First-principles data

r²SCAN gives Ag<sub>4</sub>As<sub>3</sub>SbSe<sub>8</sub> [R-3m, no. 166] a density of states within about 0.4 eV of the Fermi level of 0.133 states/eV per atom.
r²SCAN gives Ti substituting for Zr (Ti<sub>Zr</sub>) (8-fold site) in Pb<sub>3</sub>TeZr<sub>5</sub> [P6<sub>3</sub>/mcm, no. 193] (1 of 20 replaced) a density of states within about 0.4 eV of the Fermi level of 0.482 states/eV per atom.
r2SCAN-L predicts that a neutral Co-on-Ir antisite in Ir2CoAl3 [P4/mmm] (24-atom cell) has a density of states within about 0.4 eV of the Fermi level of 0.253 states/eV per atom, a spin polarisation near the Fermi level of 32.84 %, a net spin moment of the cell of 1.683 μB and a largest spin moment on one atom of 0.576 μB.
r²SCAN gives BaRu2O6 [P-31m] (remark: doubtful: the average over energy may be far from the value at the Fermi level itself, and can even change the other way) a density of states within about 0.4 eV of the Fermi level of 0.570 states/eV per atom.
MS0 gives a neutral Mg-on-Si antisite defect (Mg<sub>Si</sub>) (5-fold site) in MgPd<sub>4</sub>Si<sub>3</sub>Sr<sub>2</sub> [P-4m2, no. 115] (40-atom host supercell) a density of states within about 0.4 eV of the Fermi level of 0.473 states/eV per atom.
HSE06 predicts that a neutral Ta-on-Ru antisite (next to 8 Ru and 4 Ti) in TiTaRu6 [P4/mmm] (32-atom cell) has a density of states within about 0.4 eV of the Fermi level of 0.778 states/eV per atom.
WC gives a neutral Al vacancy defect (v<sub>Al</sub>) (next to 8 Al, 1 Nb and 3 Ti) in Al<sub>6</sub>NbTi [C2/m, no. 12] (24-atom host supercell) a density of states within about 0.4 eV of the Fermi level of 0.491 states/eV per atom.
HSE06 predicts that In substituting for Al (next to 6 Al, 3 Co, 2 Ni and 3 Rh) in RhCoNiAl3 [P3m1] (5.56% In) has a density of states within about 0.4 eV of the Fermi level of 0.214 states/eV per atom, a spin polarisation near the Fermi level of 23.91 % and a largest spin moment on one atom of 1.613 μB.
r²SCAN gives Co4CuAg5Al4 [P-1] a density of states within about 0.4 eV of the Fermi level of 0.622 states/eV per atom.
MS-B86bl predicts that Al<sub>3</sub>CaGe [P1, no. 1] has a density of states within about 0.4 eV of the Fermi level of 0.393 states/eV per atom.
HSEsol gives Ga substituting for Zn (Ga<sub>Zn</sub>) in CFeLa<sub>2</sub>Zn [P4/mmm, no. 123] (with 16.7% gallium) a density of states within about 0.4 eV of the Fermi level of 0.547 states/eV per atom, a spin polarisation near the Fermi level of 9.40 %, a net spin moment of the cell of 12.65 μB and a largest spin moment on one atom of 2.709 μB.
PBEsol predicts that the neutral La self-interstitial (La<sub>i</sub>) in La<sub>3</sub>N<sub>6</sub>W<sub>2</sub> [I4/mmm, no. 139] (33-atom host supercell) has a density of states within about 0.4 eV of the Fermi level of 0.337 states/eV per atom.
PBEsol gives BIn<sub>2</sub>LaRu<sub>2</sub> [P4/mmm, no. 123] a density of states within about 0.4 eV of the Fermi level of 0.442 states/eV per atom.
AM05 predicts that a neutral Sb-on-Fe antisite in BaFe4Sb12 [Im-3] (34-atom cell) has a density of states within about 0.4 eV of the Fermi level of 0.432 states/eV per atom, a net spin moment of the cell of 0.004 μB and a largest spin moment on one atom of 0.002 μB.
r2SCAN-L gives PuO2 [Fm-3m] (remark: doubtful) a density of states within about 0.4 eV of the Fermi level of 0.806 states/eV per atom and a spin polarisation near the Fermi level of 99.99 %.
HSE06 gives Hf5ZrRuS [P1] a density of states within about 0.4 eV of the Fermi level of 0.442 states/eV per atom.
HSE06 gives C<sub>4</sub>MoSiTi<sub>2</sub> [P3m1, no. 156] a density of states within about 0.4 eV of the Fermi level of 0.273 states/eV per atom.
HSE12 gives a neutral Nb vacancy defect (v<sub>Nb</sub>) (site 3 of 3) in C<sub>3</sub>Nb<sub>3</sub>Zr [R3m, no. 160] (28-atom host supercell) a density of states within about 0.4 eV of the Fermi level of 0.366 states/eV per atom.
r²SCAN predicts that a neutral Au-on-Pd antisite defect (Au<sub>Pd</sub>) (site 1 of 2) in AuPd<sub>3</sub> [I4/mmm, no. 139] (32-atom host supercell) has a density of states within about 0.4 eV of the Fermi level of 1.313 states/eV per atom.
r²SCAN predicts that IrRh [Pmmn, no. 59] has a density of states within about 0.4 eV of the Fermi level of 1.058 states/eV per atom.
PBEsol predicts that Au substituting for Nb (5-fold site) in Ba2Nb5O9 [P4/mmm] (1 in 10) has a density of states within about 0.4 eV of the Fermi level of 0.146 states/eV per atom.
r²SCAN gives Au<sub>2</sub>CuSr [R-3m, no. 166] a density of states within about 0.4 eV of the Fermi level of 0.269 states/eV per atom.
HSEsol predicts that Fe substituting for Co (Fe<sub>Co</sub>) (3-fold site) in AgCo [P-3m1, no. 164] (with 25% iron) has a density of states within about 0.4 eV of the Fermi level of 0.378 states/eV per atom, a spin polarisation near the Fermi level of -40.41 %, a net spin moment of the cell of 9.459 μB and a largest spin moment on one atom of 3.335 μB.
r²SCAN predicts that Al<sub>5</sub>Fe<sub>10</sub>Ga [C2, no. 5] has a density of states within about 0.4 eV of the Fermi level of 0.535 states/eV per atom, a spin polarisation near the Fermi level of -49.43 % and a largest spin moment on one atom of 2.712 μB.
r²SCAN predicts that Ca<sub>3</sub>Cu<sub>2</sub> [P4/mbm, no. 127] has a density of states within about 0.4 eV of the Fermi level of 0.643 states/eV per atom.
SG4 gives CaAg2TeSe4 [Imma] a density of states within about 0.4 eV of the Fermi level of 0.431 states/eV per atom.
SOGGA predicts that As substituting for N (site 4 of 4) in VW4CN4 [P3m1] (1 in 16) has a density of states within about 0.4 eV of the Fermi level of 0.353 states/eV per atom.
r²SCAN gives a neutral Nb vacancy defect (v<sub>Nb</sub>) in Au<sub>2</sub>NbZn<sub>3</sub> [P4/mmm, no. 123] (24-atom host supercell) a density of states within about 0.4 eV of the Fermi level of 0.442 states/eV per atom.
r2SCAN+SOC predicts that Al substituting for Si (next to 6 Mo, 3 Si and 1 Ti) in Ti2Mo4Si5 [C2/c] (1 in 20) has a density of states within about 0.4 eV of the Fermi level of 0.563 states/eV per atom.
r²SCAN gives C<sub>4</sub>GePb<sub>3</sub>Si<sub>4</sub>Sn<sub>4</sub> [C2, no. 5] a density of states within about 0.4 eV of the Fermi level of 0.144 states/eV per atom and an energy of mixing from GeSiCSn and PbSiCSn in the I212121 structure of 28.33 meV/atom.
r2SCAN+rVV10 predicts that S substituting for Te (S<sub>Te</sub>) in Se<sub>7</sub>TaTeW<sub>3</sub> [P3m1, no. 156] (1 of 4 replaced) has a density of states within about 0.4 eV of the Fermi level of 0.200 states/eV per atom.
HSE06 predicts that P substituting for As (P<sub>As</sub>) in AsFe<sub>2</sub>NSr [Cmcm, no. 63] (1 of 6 replaced) has a density of states within about 0.4 eV of the Fermi level of 0.253 states/eV per atom, a spin polarisation near the Fermi level of -6.13 %, a net spin moment of the cell of 44.06 μB and a largest spin moment on one atom of 3.286 μB.